DFT results

According to HSE06 + spin-orbit coupling, the ZnMgTe (81.25% Zn)/MgSeTe (50% Te) heterojunction on a (001) MgSe0.5Te0.5 substrate has a conduction band offset (second layer relative to the first layer) of 0.042 eV, a valence band offset (first layer relative to the second layer) of 0.866 eV, a calculated E_g(first layer) of 2.028 eV and a calculated E_g(second layer) of 2.937 eV. According to r2SCAN with HSE06 band edges, the a-Al2O3–Y3Hf interface (remark: a learned potential made the glass; doubtful) has a Schottky barrier height for holes of 4.992 eV. At the r2SCAN+rVV10 level, CuPd(110) on V2C(111) (ζ-Fe2N structure) shows a W_sep of 3.53 J/m², a W_ad (capped at 2γ_metal) of 3.53 J/m², a Young's contact angle of 36 degrees and an interfacial distance of 1.46 angstrom. According to r2SCAN+rVV10 with dielectric-dependent hybrid r2SCAN band edges, a ZnGeAs2 (100)/AlGaAs2 (001) [zincblende (100)] stack, lattice match 3 (remark: not checked against measurements) has a valence band offset (film relative to the substrate) of 0.45 eV and a conduction band offset (film relative to the substrate) of -0.43 eV. According to DFT-HSE06, an interfacial Ga_Ge or Ga_Si defect in the Si0.75Ge0.25/Si(001) heterostructure (1.69 x 10^14 cm^-2) (remark: the alloy is an ordered stand-in) has a substitutional impurity energy in the bulk of the silicon, referenced to the principal interfacial site of 0.17 eV, a ΔE vs. main interface site (Si site, Si0.75Ge0.25 atomic layer 1) of 0.04 eV, an energy at the Si site in the second atomic layer of Si0.75Ge0.25 relative to the main interface site of 0.00 eV and an energy for Si-site substitution in the Si0.75Ge0.25 interior with respect to the main interfacial site of -0.04 eV. At the r2SCAN+rVV10 with dielectric-dependent hybrid r2SCAN band edges level, a CuAlS2 (103)/CuGaS2 (103) stack, lattice match 4 (remark: not checked against measurements) shows a valence band offset (film relative to the substrate) of -0.40 eV and a conduction band offset (film relative to the substrate) of 0.74 eV. According to r2SCAN+rVV10, the IrO2 (110)–1L InSe interface has a work of separation without relaxation of 0.596 J/m², an interlayer distance of 2.024 angstrom, a work function Φ of the contact of 5.973 eV and a vacuum-level shift ΔE_vac upon sheet adsorption of -1.000 eV. At the r2SCAN+rVV10 level, the Cr (110)–1L PdS2 interface (remark: the sheet didn't stay whole) shows a work of separation without relaxation of 6.035 J/m², an interlayer distance of 1.70 angstrom, a work function Φ of the contact of 4.995 eV and a vacuum-level shift ΔE_vac upon sheet adsorption of 0.383 eV. At the DFT-r2SCAN level, ZrOs in contact with GaP (001) shows a specific interfacial energy of 0.47 J/m². At the r2SCAN+rVV10 level, the CoGa3 (001)/CuAl (001) interface shows a W_sep of 2.67 J/m², a shortest interatomic distance across the interface of 2.29 angstrom and a contact potential difference V_CPD of 0.27 eV. According to r2SCAN+rVV10, Im-3m Ta(110) on P-3m1 SnSe2(0001) (remark: this method failed a lab check: work of separation) has a W_sep of 3.59 J/m². At the r2SCAN+rVV10 level, the Ti3B4 (001)/Dy (0001) interface shows a W_sep of 2.40 J/m², a shortest interatomic distance across the interface of 3.10 angstrom and a contact potential difference V_CPD of 0.65 eV. At the r2SCAN+rVV10 level, the interface between Ag (001) and corundum-type Al2O3 (11−20) shows an interfacial distance of 2.08 angstrom. According to r2SCAN+rVV10, the Ta (110)/Si (110) interface has a shortest interatomic distance across the interface of 2.49 angstrom and an interface dipole barrier of -0.03 eV. At the r2SCAN+rVV10 level, the ScB12 (110)/Rb2SnCl6 (110) interface (remark: this method failed a lab check: work of separation) shows a W_sep of 1.23 J/m². At the DFT-r2SCAN level, PdGe on CdS(000-1) shows a specific interfacial energy of 0.97 J/m².